Calculated properties

Compound; Symmetry; Method; Atomic volume [Å³/atom]
CaAu₂AgZn₂; P-3m1; BEEF-vdW; 20.4
Cs₃Ag₃P₂; R-3m; PET-OMAD-S (machine-learned potential); 30.1